DFT results

r2SCAN+rVV10 run on La₂OTe₂ (space group Ibam, #72), at 600 K finished: median free path (heat carriers) = 10 nm, median speed (heat carriers) = 1.9 km/s, median lifetime (heat carriers) = 4.5 ps